Computed values

* LiVO(PO4)·2H2O [Cmce, no. 64]: r2SCAN+U shifted to the HSE06 gap refractive index n_a at 589 nm 1.65, index of refraction for b-polarized light (589 nm) 1.63, index of refraction along c at a wavelength of 589 nm 1.78
* Na5P3O10·6H2O [P-1, no. 2]: r2SCAN+rVV10 shifted to the HSE06 gap n(589 nm, E nearly ⊥ ac) 1.48, refractive index n for 589 nm light polarised almost normal to the a–b plane 1.48, n(589 nm) at 8° from the a axis 1.49
* BaSrSnO4 [Cmcm, no. 63]: r2SCAN shifted to the HSE06 gap refractive index n_a at 589 nm 1.92, index of refraction for b-polarized light (589 nm) 1.96, index of refraction along c at a wavelength of 589 nm 1.92
* C12H8Cl2N2O4S [P-1]: r2SCAN+rVV10 shifted to the HSE06 gap n(589 nm) at 47° from the a axis 1.76, n(589 nm) at 44° from the b axis 1.79, n(589 nm) at 45° from c 1.96
* La3TcO6(BO3) [P63, no. 173]: r2SCAN shifted to the HSE06 gap index of refraction at 589 nm for light polarized perpendicular to the c-axis 2.17, index of refraction along c at a wavelength of 589 nm 2.28
* LaAgO2 [R-3m, no. 166]: r2SCAN shifted to the HSE06 gap index of refraction at 589 nm for light polarized perpendicular to the c-axis 2.18, index of refraction along c at a wavelength of 589 nm 2.08
* C10H16N4O2 [P-1, no. 2]: r2SCAN+rVV10 shifted to the HSE06 gap n(589 nm) at 27° from the a axis 1.55, n(589 nm) at 59° from the b axis 1.75, n(589 nm) at 39° from the b axis 1.82
* FePaAsO5 [C2/c, no. 15]: r2SCAN+U shifted to the HSE06 gap n(589 nm) at 7° from c 2.09, index of refraction for b-polarized light (589 nm) 2.12, refractive index at 589 nm nearly parallel to a* 2.17
* K5SbO4Br2 [Amm2, no. 38]: r2SCAN+rVV10 shifted to the HSE06 gap refractive index n_a at 589 nm 1.68, index of refraction for b-polarized light (589 nm) 1.68, index of refraction along c at a wavelength of 589 nm 1.69
* C8H7BrO3 [C2/c, no. 15]: r2SCAN+rVV10 shifted to the HSE06 gap index of refraction for b-polarized light (589 nm) 1.65, refractive index at 589 nm nearly parallel to a* 1.87, n(589 nm) at 6° from c 1.98
* BaY2ZnS5 [I4/mcm, no. 140]: r2SCAN shifted to the HSE06 gap index of refraction at 589 nm for light polarized perpendicular to the c-axis 2.64, index of refraction along c at a wavelength of 589 nm 2.61
* MgCd3Te4 [Amm2]: r2SCAN+rVV10 shifted to the HSE06 gap refractive index n_a at 589 nm 2.91, index of refraction for b-polarized light (589 nm) 2.90, index of refraction along c at a wavelength of 589 nm 2.91
* Mg(VO)2(PO4)2 [C2, no. 5]: r2SCAN+U shifted to the HSE06 gap n(589 nm) at 15° from c 1.72, index of refraction for b-polarized light (589 nm) 1.73, n(589 nm) at 19° from the a axis 1.84
* NH4Sn(SO4)F [P21/c, no. 14]: r2SCAN+rVV10 shifted to the HSE06 gap index of refraction for b-polarized light (589 nm) 1.67, n(589 nm) at 8° from c 1.72, refractive index at 589 nm nearly parallel to a* 1.73
* KUCl6 [C2, no. 5]: r2SCAN+U shifted to the HSE06 gap index of refraction for 589 nm light polarized perpendicular to the bc-plane 1.71, index of refraction for b-polarized light (589 nm) 1.71, index of refraction along c at a wavelength of 589 nm 1.72
* Ba3Ca2Ge2N6 [C2/c, no. 15]: r2SCAN shifted to the HSE06 gap n(589 nm) at 32° from c 2.40, index of refraction for b-polarized light (589 nm) 2.43, n(589 nm) at 21° from the a axis 2.44
* Pb3Se2Br2 [C2/m]: r2SCAN shifted to the HSE06 gap + spin-orbit coupling n(589 nm) at 21° from c 3.24, n(589 nm) at 13° from the a axis 4.08, index of refraction for b-polarized light (589 nm) 4.22
* BaIrH5 [Pna21, no. 33]: r2SCAN shifted to the HSE06 gap refractive index n_a at 589 nm 2.30, index of refraction for b-polarized light (589 nm) 2.27, index of refraction along c at a wavelength of 589 nm 2.35
* CaPb4Se5 [I4/mmm, no. 139]: r2SCAN+rVV10 shifted to the HSE06 gap index of refraction at 589 nm for light polarized perpendicular to the c-axis 4.94, index of refraction along c at a wavelength of 589 nm 4.49
* Na2Ru(OH)6 [P-3, no. 147]: r2SCAN+rVV10 shifted to the HSE06 gap index of refraction at 589 nm for light polarized perpendicular to the c-axis 1.79, index of refraction along c at a wavelength of 589 nm 1.85
* BaSe2 [I41/amd, no. 141]: r2SCAN+rVV10 shifted to the HSE06 gap index of refraction at 589 nm for light polarized perpendicular to the c-axis 2.62, index of refraction along c at a wavelength of 589 nm 3.22
* C6H6O3 [P-1, no. 2]: r2SCAN+rVV10 shifted to the HSE06 gap n(589 nm) at 26° from the b axis 1.50, refractive index n for 589 nm light polarised almost normal to the a–b plane 1.82, n(589 nm) at 34° from the a axis 2.14
* CoGaF5 [C2/c, no. 15]: r2SCAN+U shifted to the HSE06 gap n(589 nm) at 11° from c 1.49, index of refraction for b-polarized light (589 nm) 1.50, n(589 nm) at 36° from the a axis 1.51
* NaBa2ReN4 [P21/m, no. 11]: r2SCAN shifted to the HSE06 gap index of refraction for b-polarized light (589 nm) 2.35, n(589 nm) at 24° from c 2.39, n(589 nm) at 11° from the a axis 2.44